Simulation summary

ZnIn6Sn (space group C2/m)
functional: r2SCAN meta-GGA
hyperbolic bandwidth: 0.00 eV
mean imaginary dielectric constant ε₂ due to interband transitions at wavelengths of 800 to 2500 nm: 66

Nb2Ru3Pd3 (space group Pmmm)
functional: r2SCAN meta-GGA
hyperbolic bandwidth: 0.00 eV
mean imaginary dielectric constant ε₂ due to interband transitions at wavelengths of 800 to 2500 nm: 47

Mg4PtAg2 (space group R-3m)
functional: r2SCAN meta-GGA
hyperbolic bandwidth: 0.00 eV
mean imaginary dielectric constant ε₂ due to interband transitions at wavelengths of 800 to 2500 nm: 36

Ca6AuZn5 (space group Cmmm)
functional: r2SCAN meta-GGA
hyperbolic bandwidth: 0.00 eV
mean imaginary dielectric constant ε₂ due to interband transitions at wavelengths of 800 to 2500 nm: 14

La4Mg (space group I4/mmm)
functional: r2SCAN meta-GGA
hyperbolic bandwidth: 0.00 eV
mean imaginary dielectric constant ε₂ due to interband transitions at wavelengths of 800 to 2500 nm: 45

Ca5Pt3 (space group I4/mcm)
functional: r2SCAN meta-GGA
hyperbolic bandwidth: 0.00 eV
mean imaginary dielectric constant ε₂ due to interband transitions at wavelengths of 800 to 2500 nm: 28

MgAg2Ga6 (space group P6/mmm)
functional: r2SCAN meta-GGA
hyperbolic bandwidth: 0.00 eV
mean imaginary dielectric constant ε₂ due to interband transitions at wavelengths of 800 to 2500 nm: 56

Cs2HgI (space group Cmcm)
functional: r2SCAN+rVV10
hyperbolic bandwidth: 1.04 eV
mean imaginary dielectric constant ε₂ due to interband transitions at wavelengths of 800 to 2500 nm: 2.1

TbNiGa4 (space group Cmcm)
functional: r2SCAN meta-GGA
hyperbolic bandwidth: 0.00 eV
mean imaginary dielectric constant ε₂ due to interband transitions at wavelengths of 800 to 2500 nm: 44

Y5AuAl4 (space group P4/mmm)
functional: r2SCAN meta-GGA
hyperbolic bandwidth: 0.00 eV
mean imaginary dielectric constant ε₂ due to interband transitions at wavelengths of 800 to 2500 nm: 31

ScRu2Si (space group P4/mmm)
functional: r2SCAN meta-GGA
hyperbolic bandwidth: 0.00 eV
mean imaginary dielectric constant ε₂ due to interband transitions at wavelengths of 800 to 2500 nm: 8.0

Au8Sn2Bi (space group C2/m)
functional: r2SCAN meta-GGA
hyperbolic bandwidth: 0.00 eV
mean imaginary dielectric constant ε₂ due to interband transitions at wavelengths of 800 to 2500 nm: 63

Ta5Nb4W (space group P4/mmm)
functional: r2SCAN meta-GGA
hyperbolic bandwidth: 0.00 eV
mean imaginary dielectric constant ε₂ due to interband transitions at wavelengths of 800 to 2500 nm: 13

Y2PdGa2 (space group P4/mbm)
functional: r2SCAN meta-GGA
hyperbolic bandwidth: 0.00 eV
mean imaginary dielectric constant ε₂ due to interband transitions at wavelengths of 800 to 2500 nm: 32

Zr6MnCu (space group I4/mmm)
functional: r2SCAN meta-GGA
hyperbolic bandwidth: 0.00 eV
mean imaginary dielectric constant ε₂ due to interband transitions at wavelengths of 800 to 2500 nm: 56

Ca2Cu4Ga3Sn (space group P-4m2)
functional: r2SCAN meta-GGA
hyperbolic bandwidth: 0.00 eV
mean imaginary dielectric constant ε₂ due to interband transitions at wavelengths of 800 to 2500 nm: 45